formula	case	method	remark	estimated final outward KE of ejected Mo following a recoil of 10.13 eV [eV]	estimated final outward KE of ejected Mo following a recoil of 10.94 eV [eV]	estimated final outward KE of ejected Mo following a recoil of 13.29 eV [eV]
clean Mo(110) surface after addition of 21.5 H/nm²	recoil ejection of Mo from the surface, kick along the outward normal to the Mo atom, which has 10 Mo-Mo and 4 Mo-H bonds to the surface and lies 1.17 Å below the highest atom, 0.84 nm² cell at 0 K	r2SCAN molecular dynamics	not checked against measurements	0.05	0.95	3.06